First-principles data

HfTaCuAl$_{3}$ in R3m; r²SCAN; spin polarization of the current (negative for minority spin) 0.00 %; lowest plasma frequency ω$_{p}$ along any direction 2.65 eV; ħω_p (largest principal component) 2.79 eV; resistivity scaling figure of merit ρ$_{0}$ × λ 23.1 10⁻¹⁶ Ω m²; ρ$_{0λ}$ along the optimal transport axis 22.2 10⁻¹⁶ Ω m²; worst-axis ρλ product 25.3 10⁻¹⁶ Ω m²
W2ReRh3 in P2/c; r²SCAN; spin polarization of the current (negative for minority spin) 0.00 %; lowest plasma frequency ω$_{p}$ along any direction 4.88 eV; ħω_p (largest principal component) 5.97 eV; resistivity scaling figure of merit ρ$_{0}$ × λ 10.1 10⁻¹⁶ Ω m²; ρ$_{0λ}$ along the optimal transport axis 8.1 10⁻¹⁶ Ω m²; worst-axis ρλ product 12.0 10⁻¹⁶ Ω m²
MnGaAl$_{2}$ in I4/mmm; r²SCAN; spin polarization of the current (negative for minority spin) 0.00 %; lowest plasma frequency ω$_{p}$ along any direction 2.82 eV; ħω_p (largest principal component) 4.66 eV; resistivity scaling figure of merit ρ$_{0}$ × λ 17.2 10⁻¹⁶ Ω m²; ρ$_{0λ}$ along the optimal transport axis 13.8 10⁻¹⁶ Ω m²; worst-axis ρλ product 33.9 10⁻¹⁶ Ω m²
WTcIr2 in P4/mmm; r²SCAN; spin polarization of the current (negative for minority spin) -15 %; lowest plasma frequency ω$_{p}$ along any direction 6.05 eV; ħω_p (largest principal component) 6.77 eV; resistivity scaling figure of merit ρ$_{0}$ × λ 8.2 10⁻¹⁶ Ω m²; ρ$_{0λ}$ along the optimal transport axis 7.9 10⁻¹⁶ Ω m²; worst-axis ρλ product 8.4 10⁻¹⁶ Ω m²
TcAl$_{2}$ in I4/mmm; r²SCAN; spin polarization of the current (negative for minority spin) -5 %; lowest plasma frequency ω$_{p}$ along any direction 3.55 eV; ħω_p (largest principal component) 3.84 eV; resistivity scaling figure of merit ρ$_{0}$ × λ 13.8 10⁻¹⁶ Ω m²; ρ$_{0λ}$ along the optimal transport axis 12.3 10⁻¹⁶ Ω m²; worst-axis ρλ product 14.6 10⁻¹⁶ Ω m²
Ru$_{2}$Si in P$\bar{6}$2m; r²SCAN; spin polarization of the current (negative for minority spin) 14 %; lowest plasma frequency ω$_{p}$ along any direction 1.99 eV; ħω_p (largest principal component) 2.95 eV; resistivity scaling figure of merit ρ$_{0}$ × λ 21.9 10⁻¹⁶ Ω m²; ρ$_{0λ}$ along the optimal transport axis 13.9 10⁻¹⁶ Ω m²; worst-axis ρλ product 30.9 10⁻¹⁶ Ω m²
WRe$_{2}$Rh$_{3}$ in P2/c; r²SCAN; spin polarization of the current (negative for minority spin) 0.00 %; lowest plasma frequency ω$_{p}$ along any direction 4.74 eV; ħω_p (largest principal component) 5.83 eV; resistivity scaling figure of merit ρ$_{0}$ × λ 10.2 10⁻¹⁶ Ω m²; ρ$_{0λ}$ along the optimal transport axis 8.8 10⁻¹⁶ Ω m²; worst-axis ρλ product 13.5 10⁻¹⁶ Ω m²
ZrTiNi6 in P63/mmc; r²SCAN; spin polarization of the current (negative for minority spin) 0.00 %; lowest plasma frequency ω$_{p}$ along any direction 2.43 eV; ħω_p (largest principal component) 2.47 eV; resistivity scaling figure of merit ρ$_{0}$ × λ 37.3 10⁻¹⁶ Ω m²; ρ$_{0λ}$ along the optimal transport axis 29.8 10⁻¹⁶ Ω m²; worst-axis ρλ product 42.6 10⁻¹⁶ Ω m²
UAl3 in I4/mmm; r²SCAN; spin polarization of the current (negative for minority spin) 0.00 %; lowest plasma frequency ω$_{p}$ along any direction 2.68 eV; ħω_p (largest principal component) 4.32 eV; resistivity scaling figure of merit ρ$_{0}$ × λ 18.1 10⁻¹⁶ Ω m²; ρ$_{0λ}$ along the optimal transport axis 12.5 10⁻¹⁶ Ω m²; worst-axis ρλ product 23.5 10⁻¹⁶ Ω m²
ScHfCuAl3 in R-3m; r²SCAN; spin polarization of the current (negative for minority spin) -14 %; lowest plasma frequency ω$_{p}$ along any direction 3.40 eV; ħω_p (largest principal component) 3.54 eV; resistivity scaling figure of merit ρ$_{0}$ × λ 16.5 10⁻¹⁶ Ω m²; ρ$_{0λ}$ along the optimal transport axis 16.3 10⁻¹⁶ Ω m²; worst-axis ρλ product 16.9 10⁻¹⁶ Ω m²
Hf$_{2}$OsAl$_{3}$ in P6$_{3}$/mmc; r²SCAN; spin polarization of the current (negative for minority spin) 4 %; lowest plasma frequency ω$_{p}$ along any direction 2.18 eV; ħω_p (largest principal component) 4.25 eV; resistivity scaling figure of merit ρ$_{0}$ × λ 20.7 10⁻¹⁶ Ω m²; ρ$_{0λ}$ along the optimal transport axis 11.7 10⁻¹⁶ Ω m²; worst-axis ρλ product 33.9 10⁻¹⁶ Ω m²
ScPtAl in Pnma; r²SCAN; spin polarization of the current (negative for minority spin) 0.00 %; lowest plasma frequency ω$_{p}$ along any direction 2.83 eV; ħω_p (largest principal component) 4.23 eV; resistivity scaling figure of merit ρ$_{0}$ × λ 17.9 10⁻¹⁶ Ω m²; ρ$_{0λ}$ along the optimal transport axis 14.8 10⁻¹⁶ Ω m²; worst-axis ρλ product 29.9 10⁻¹⁶ Ω m²